DFT results

| Compound | Space group | Theory | Result |
|---|---|---|---|
| In₃RhLa₃Si₂ | P6̄2m | DFT (r2SCAN) | plasma frequency 2.34 eV; √⟨v_F²⟩ 4.30 ×10⁵ m/s; ρλ 39.5 ×10⁻¹⁶ Ω m²; lowest Drude plasma frequency 2.02 eV; largest intraband plasma frequency 2.88 eV; ρ_0λ along the best axis 23.7 ×10⁻¹⁶ Ω m² |
| LaCrGeO5 | Pbam | r²SCAN+U | ΔH_f -2.75 eV atom⁻¹ |
| Ir₂Rh | I4/mmm | DFT (r2SCAN) | calculated energy band gap 0.00 eV |
| PaMnNaS₄ | Imma | DFT (r2SCAN) | cell volume per atom 24.1 Å3/atom |
| PtLaF₇ | P2₁/c | DFT (r2SCAN) | elastic constant C11 84.8 GPa; elastic constant C12 25.1 GPa; elastic constant C13 40.0 GPa; elastic constant C22 42.5 GPa; elastic constant C23 32.4 GPa; elastic constant C33 71.8 GPa |
| AgMnSrP | P4/nmm | DFT (r2SCAN) | plasma frequency 1.72 eV; √⟨v_F²⟩ 2.56 ×10⁵ m/s; ρλ 50.9 ×10⁻¹⁶ Ω m²; lowest Drude plasma frequency 1.28 eV; largest intraband plasma frequency 1.90 eV; ρ_0λ along the best axis 45.5 ×10⁻¹⁶ Ω m² |
| MoZn₂MgN₄ | I4̄2m | r²SCAN shifted to the HSE06 gap | static refractive index n(0) 2.51; optical permittivity ε_opt 6.32; 589 nm refractive index 2.66; long-wavelength refractive-index anisotropy 0.115; Δn(589 nm) 0.142; ν_d 13 |
| Ni₃SnP₄O₁₆ | Pm | r²SCAN+U | ratio of bulk to shear moduli (K/G) 1.17; speed of sound (longitudinal) 5.68 km s⁻¹; transverse wave speed c_T 3.59 km s⁻¹; v_m 3.95 km s⁻¹; Debye temperature T_D 527 K; κ_L,min 1.4 W m⁻¹ K⁻¹ |
| NbTiB₄ | Immm | DFT (r2SCAN) | width of the energy range where the principal components of Re ε differ in sign 0.00 eV; mean imaginary part of the interband dielectric function from 800 to 2500 nm 28 |
| C₁₂H₄O₂S₅ | P1̄ | hybrid DFT (HSE06) | calculated min. direct gap 1.93 eV; calculated band gap including spin-orbit coupling 1.93 eV |
| C₂H₂K₂N₈O₅ | Pnna | hybrid DFT (HSE06) | calculated energy band gap 2.50 eV |
| NiFeP₄ | P2/m | DFT (r2SCAN) | main component V_zz of the EFG tensor at Fe 8.42 ×10²¹ V/m²; asymmetry parameter of the electric field gradient at Fe 0.84; main component V_zz of the EFG tensor at Ni -2.44 ×10²¹ V/m²; asymmetry parameter of the electric field gradient at Ni 0.63; magnitude of C_Q(Ni) 9.55 MHz; highest NQR transition frequency for Ni 5.08 MHz |
| WCaON₂ | P1 | DFT (r2SCAN) | elastic constant C24 42.5 GPa; elastic constant C25 -9.4 GPa; elastic constant C26 -14.3 GPa; elastic constant C34 20.6 GPa; elastic constant C35 -26.2 GPa; elastic constant C36 -6.0 GPa |
| Ti₅Sb₃ | P6₃/mcm | DFT (r2SCAN) | n(Ti 3d) per atom summed over filled states 3.1; normalized first moment of the occupied Ti 3d projected density of states about E_F -1.62 eV; n(Sb 5s) per atom summed over filled states 1.5; normalized first moment of the occupied Sb 5s projected density of states about E_F -10.63 eV; n(Sb 5p) per atom summed over filled states 3.7; normalized first moment of the occupied Sb 5p projected density of states about E_F -4.05 eV |
| HfRaF₆ | R3̄m | r²SCAN shifted to the HSE06 gap | absorption threshold for vertical transitions at α = 1 μm⁻¹ 9.56 eV; calculated absorption threshold measured from the band-gap energy 0.38 eV; absorption threshold for vertical transitions at α = 10 μm⁻¹ 9.85 eV; direct absorption coefficient at 589 nm 0.00 per μm; ideal solar cell efficiency η (thickness L = 0.5 μm, direct absorption) 0.0 % |
| In₃PdSr₃Ge₂ | P6̄2m | DFT (r2SCAN) | density of states at the Fermi level 0.39 per eV per atom |
| VYNa₂F₈ | Cmmm | r²SCAN+U | V atomic magnetic moment μ(V) 1.51 μB |
| NiPt₂Ge | P4/mmm | DFT (r2SCAN) | mean combined spin moment of each Ni atom and the polarization it induces 0.57 μB |
| Nb5S2 | C2/c | DFT (r2SCAN) | d_NN(Nb–S) 2.43 angstrom |
| iron mononitride | Pmmn | DFT (r2SCAN) | total magnetic moment per atom 0.00 Bohr magnetons per atom |
| Sn3SeS2 | P-3m1 | r²SCAN+rVV10 | n(Sn 5s) per atom summed over filled states 1.9; normalized first moment of the occupied Sn 5s projected density of states about E_F -6.35 eV; n(Sn 5p) per atom summed over filled states 1.7; n(Se 4p) per atom summed over filled states 4.5; normalized first moment of the occupied Se 4p projected density of states about E_F -3.75 eV; n(S 3p) per atom summed over filled states 4.6 |
| AuMnCs₂Cl₆ | I4/mmm | r²SCAN+U+rVV10 | effective density of states in the valence band at 300 K 2.7e+19 cm^-3; energy separation to the next valence band of the same spin 1.19 eV; energy distance to the opposite-spin VBM 0.12 eV |
| GaTa₂Hf | Cmcm | DFT (r2SCAN) | plasma frequency 4.26 eV; √⟨v_F²⟩ 3.91 ×10⁵ m/s; ρλ 11.6 ×10⁻¹⁶ Ω m²; lowest Drude plasma frequency 2.77 eV; largest intraband plasma frequency 5.62 eV; ρ_0λ along the best axis 6.72 ×10⁻¹⁶ Ω m² |
| CuRb₆F₁₂ | R3̄ | DFT (r2SCAN) | electron effective mass m* 17.00 mₑ |
| C₅H₁₁N | P2₁/c | hybrid DFT (HSE06) | calculated min. direct gap 5.81 eV; calculated band gap including spin-orbit coupling 5.72 eV |
| C9H7FO2S | P-1 | r²SCAN+rVV10 | ΔE(VB1–VB2) 0.10 eV |
| InAu₆Y₂ | C2/m | DFT (r2SCAN) | n(Y 4d) per atom summed over filled states 2.2; normalized first moment of the occupied Y 4d projected density of states about E_F -3.00 eV; n(Au 5d) per atom summed over filled states 9.6; normalized first moment of the occupied Au 5d projected density of states about E_F -4.64 eV; n(In 5s) per atom summed over filled states 1.3; normalized first moment of the occupied In 5s projected density of states about E_F -5.72 eV |
| TcAgH₂F₈ | P1̄ | hybrid DFT (HSE06) | calculated min. direct gap 1.77 eV |
| Pt₂Sc₃ | R3̄ | DFT (r2SCAN) | ΔH_f -1.11 eV atom⁻¹ |
| Nb₂TaC₂ | R3̄m | DFT (r2SCAN) | density of states at the Fermi level 0.32 per eV per atom |
| PtPd₂CuO₆ | Cmmm | DFT (r2SCAN) | d_NN(Pt–O) 1.94 angstrom; d_NN(Pd–O) 1.99 angstrom; d_NN(Cu–O) 2.10 angstrom |
| Rb₃BS₃ | P2₁/c | r²SCAN+rVV10 | electron effective mass m* 3.70 mₑ |